CrZn4 (space group I4/m), (110)-oriented surface, 8.4 Å film
functional: HSE12s
magnetic moment: 0.77 μB/atom

RbKBrI (space group P4/mmm), (110)-oriented surface, 13.8 Å film
functional: r²SCAN
mean distance to the nearest neighbour: 3.463 Å
distance between the film's outermost nuclei: 10.72 Å
shortest distance between two atoms: 3.407 Å